[r²SCAN+rVV10] initially clean amorphous Al2O3 with 14.4 O atoms per nm² replaced by S, surface area of 1.11 nm² per cell (remark: a rebuilt layer, which a real surface needn't reach; one patch of a glass that a learned potential made; the slab may be too thin): number of broken back bonds in the cell = 5
[r²SCAN+rVV10] clean Nb(110) surface after uptake of 6.5 O atoms/nm², surface area of 0.92 nm² per cell: number of broken back bonds in the cell = 0